DFT results

Within DFT-LDA, monoclinic Ge3Si3N8 (Pm) (-0.75% axial strain in the [010] direction) (remark: doubtful) is found to have a CBM effective mass of 0.48 m0.

triclinic SnSiGeO6 (P1) was studied in DFT (PBE), where its CBM effective mass equals 0.50 m0.